Simulation summary

Within transition-state theory on optB88-vdW//r²SCAN+rVV10 (no better than guessing on published processes), the initial uptake of GeCl4 with no inhibitor on H-terminated Si0.5Ge0.5(100)(2×1) (one H per dimer atom) vs. amorphous SiO2 with 4.1 OH/nm² (precursor at 10 Pa) (remark: r2SCAN+rVV10 missed its lab check on sticking probabilities; first steps on ideal surfaces, not a film's selectivity; one patch of a glass that a learned potential made; the limits are for a further step that takes 1 s or no time; the reference surface relaxed to a lower form; the slab has a lower form; this approach missed its lab check on selectivity; uptake on H-terminated SiGe may be too low; uptake on SiO2 may be too high) is found to have a lower limit of the log10 uptake rate ratio (H-terminated SiGe to SiO2) at 400 °C of -4.1, a lower limit of the log10 uptake rate ratio (H-terminated SiGe to SiO2) at 500 °C of -3.7, a lower limit of the log10 uptake rate ratio (H-terminated SiGe to SiO2) at 600 °C of -3.1, an upper bound on log10 of the uptake rate ratio of H-terminated SiGe to SiO2 at 400 °C of -0.7, an upper bound on log10 of the uptake rate ratio of H-terminated SiGe to SiO2 at 500 °C of -0.5 and an upper bound on log10 of the uptake rate ratio of H-terminated SiGe to SiO2 at 600 °C of -0.3.